DFT results

Task: estimate the r2SCAN meta-GGA result for AlGaMgSeS2Te (space group P1, #1).
Answer: lowest optical phonon at the zone centre (negative if imaginary) 74.96 cm⁻¹, mean electronic relative permittivity 5.368 and long-wavelength refractive index (mean over directions) 2.317

Task: estimate the DFT (PBEsol) result for GaRhRuZr (space group F-43m, #216) (+2.25% [110]/[001] shear strain).
Answer: lowest optical phonon at the zone centre (negative if imaginary) 173.6 cm⁻¹

Task: estimate the r2SCAN+D4 result for NaCuC2 (space group P4/mmm) (+0.5% uniaxial strain along [100]).
Answer: lowest optical phonon at the zone centre (negative if imaginary) 100.1 cm⁻¹

Q: What does PET-OMat-S (machine-learned potential) give for Ga3GdO6 (space group R3, #146)?
A: The lowest optical phonon at the zone centre (negative if imaginary) is 131.2 cm⁻¹.

Task: estimate the DFT-LDA result for Sb2S2Se (space group R-3m, #166) (biaxial ε∥ = -0.75%, (0001) plane) (remark: doubtful: it relaxed to a cell whose proportions differ from the given one's by over 8%).
Answer: lowest optical phonon at the zone centre (negative if imaginary) 64.40 cm⁻¹

Q: What does DFT (PBEsol) give for stannite SnCoAg2S4 (remark: not the ground state)?
A: The lowest optical phonon at the zone centre (negative if imaginary) is 51.05 cm⁻¹.

Q: What does HSE06 hybrid DFT give for SrPtO3 (space group Imma) (+1% biaxial strain in the (100) plane)?
A: The lowest optical phonon at the zone centre (negative if imaginary) is 112.9 cm⁻¹.

Q: What does MACE-MPA-0+D3(BJ) (machine-learned potential) give for Zn2Be3O5 (space group R3m, #160)?
A: The lowest optical phonon at the zone centre (negative if imaginary) is 52.02 cm⁻¹.

Task: estimate the GAM result for Al4As3Bi (space group P-43m).
Answer: lowest optical phonon at the zone centre (negative if imaginary) 73.13 cm⁻¹

Q: What does r2SCAN+D3(BJ) give for Ti3S2Se4 (space group P-3m1)?
A: The lowest optical phonon at the zone centre (negative if imaginary) is 26.34 cm⁻¹.

Task: estimate the HSE06 hybrid DFT result for WCdN2 (space group P63mc, #186).
Answer: lowest optical phonon at the zone centre (negative if imaginary) 32.90 cm⁻¹

Q: What does DFT (PBEsol) give for InGa4P2As3 (space group R3m) (at 2 GPa)?
A: The lowest optical phonon at the zone centre (negative if imaginary) is 40.08 cm⁻¹.